First-principles data

formula & space group & system & method & remark & result \\
\hline
single Ta atom on freestanding pristine monolayer 1T-PtS2 & - & - & rev-vdW-DF2 on r2SCAN+rVV10 geometries & not checked against measurements & permeation barrier across the sheet, referenced to the landing site 2.75 eV \\
Ti-doped polar orthorhombic ZrO2 (Pca2₁) with Ti on 12.5% of cation sites & - & 0 GPa, one Zr28Ti4O64 quasirandom supercell, spatially uniform +P to −P switching, tetragonal pathway & r²SCAN & not checked against measurements & ferroelectric switching barrier 33.8 meV per formula unit; energy of the switched state referenced to the as-built state, dopants staying on the same sites 5.6 meV per formula unit; half the switched polarization along c 46.9 μC/cm2 \\
COH adsorbed on Si-terminated C54-TiSi2(111) & - & - & rev-vdW-DF2 & - & q_Bader(ads) -1.65 e; work function change upon adsorption at one adsorbate per 1.36 nm² 0.06 eV; highest harmonic vibrational frequency of the adsorbate 3453 cm^-1 \\
complexation reaction [Zr(C2H4NO2)(OH)3(H2O)] + C2H5NO2 ⇌ [Zr(C2H4NO2)2(OH)2(H2O)] + H2O in aqueous medium & - & ligand, in any protonation state: glycinate & DLPNO-CCSD(T)/CBS//B3LYP-D4 plus ωB97M-V/SMD solvation with no outer waters & not checked against measurements, and ωB97M-V/SMD's mean absolute error on binding constants is 8.1 log units & log_10 K (25 °C) 3.8 \\
solution reaction H2O + P(O)(OH)2(OB(OH)2) → H3PO4 + B(OH)3 (solvent: water) & - & in pure water, 1 M undissociated molecules, continuum solvation only & ωB97M-V/C-PCM//B3LYP-D4 & checked against only a few measurements & change in Gibbs energy on reaction at 25 °C -17.5 kJ/mol \\
clean Mo(110) & - & reaction [C5H4N]* + HfCl4 → Cl* + [C5H4N]HfCl3* at a full inhibitor layer of pyridine (bound by pyridine → C5H4N* + ½ H2; 4.6 per nm²), lateral cell area: 1.54 nm² & r2SCAN+rVV10 & - & length of the reacting Hf–N bond in the transition-state structure 2.77 Å; length of the reacting Hf–Cl bond in the transition-state structure 4.95 Å; length of the reacting Cl–Mo bond in the transition-state structure 3.32 Å; length of the reacting N–Mo bond in the transition-state structure 2.13 Å \\
Si(111), with one H on each top Si atom & - & etch step (*Si)SiF3 + HF(g) + H2O(g) → *SiH + H2O(g) + SiF4(g) (HF breaking the last Si-Si back bond, with H2O as the proton's relay), 1.15 nm² cell & r2SCAN+rVV10 & - & new Si-H bond length in the product 1.50 Å \\
2L SnSe2 with antiparallel AbC-AcB stacking order & - & site letters run upward, cations lowercase and anions uppercase, external field D/ε0 measured along the upward surface normal, nuclei fixed & HSE06 on r2SCAN+rVV10 geometries & not checked against measurements & calculated E_gap under a -2 V/nm applied field 1.206 eV; calculated E_gap under a 0 V/nm applied field 1.318 eV; calculated E_gap under a 2 V/nm applied field 1.258 eV \\
wurtzite AlN alloyed with Ca and Ti at 16.7% and 16.7% of the cation sites, respectively & - & (0001) monodomain film, in-plane biaxial strain +2%, a single quasi-random Al32Ca8Ti8N48 configuration & r2SCAN+rVV10 & not checked against measurements & stiffness coefficient C11 269 GPa; stiffness coefficient C12 118 GPa; stiffness coefficient C13 109 GPa; stiffness coefficient C33 205 GPa; stiffness coefficient C44 95 GPa \\
bare Ru(0001) & - & H2 adsorbed, 1.01 nm² cell & RPBE//r2SCAN+rVV10 & not checked against measurements; the adsorbed molecule has a nearly broken bond & adsorption energy of the intact molecule, negative when bound -0.27 eV \\
3C-carborundum & F-43m & interstitial gold atom, defect charge +1, concentration 1e20 cm⁻³, carrier-phonon scattering not included & r2SCAN + T-matrix and Boltzmann transport & this method missed its lab check on dopants that give free carriers; the defect's scattering is probably a little low & average inverse relaxation time for phonon-defect scattering at 2 THz (force-constant change ΔK only) 0.12 ns⁻¹; average inverse relaxation time for phonon-defect scattering at 3 THz (force-constant change ΔK only) 0.74 ns⁻¹; average inverse relaxation time for phonon-defect scattering at 4 THz (force-constant change ΔK only) 3.2 ns⁻¹; average inverse relaxation time for phonon-defect scattering at 6 THz (force-constant change ΔK only) 42 ns⁻¹; average inverse relaxation time for phonon-defect scattering at 8 THz (force-constant change ΔK only) 160 ns⁻¹; average inverse relaxation time for phonon-defect scattering at 12 THz (force-constant change ΔK only) 200 ns⁻¹ \\
reaction Ru(Me-amd)2(CO)* → Ru(Me-amd)(CO)* + Me-amd* on Ru/Si-terminated CsCl-type RuSi(110) & - & Me-amd: N,N'-dimethylacetamidinate & r2SCAN+rVV10//rev-vdW-DF2 & this method puts whole depositions too far uphill & ΔE of reaction with adsorbates at infinite separation -0.27 eV \\
interstitial H near the interface of Si3N4 with Al0.25Ga0.75N of either polarity & - & 3.6 Å into the Al0.25Ga0.75N from interface 1, the metal face, (0001), of Al0.25Ga0.75N against Si3N4, bonded to 1 N at charge +1, bonded to 1 Al + 2 Ga at charge -1, Fermi level at the VBM of Al0.25Ga0.75N, against H2 molecules & HSE & one site in one model; not checked against measurements & defect formation energy in charge state +1 -0.96 eV \\
loss of NH2 from gas-phase RuF(NH2)⁺ to form RuF⁺ & - & - & ωB97M-V//ωB97X-D3(BJ) & not checked against measurements & D(0 K) 2.81 eV \\
tetragonal (P42/nmc) HfO2 doped with Si on 3.12% of the cation sites, plus uncompensated vacancies on 3.12% of the O sites & - & σ = 0, single SQS configuration, Hf31SiO62 & r2SCAN+rVV10 & - & crystallographic density 10.416 g/cm^3 \\
Si-doped polar orthorhombic ZrO2 (Pca2₁) with Si on 6.25% of cation sites & - & epitaxially strained to the (001) plane of the polar phase at 0% biaxial strain, in its own lowest-energy orientation, single Zr30Si2O64 SQS & HSE06 on r2SCAN+rVV10 geometries & not checked against measurements & calculated E_gap (counting any defect levels) 5.4 eV \\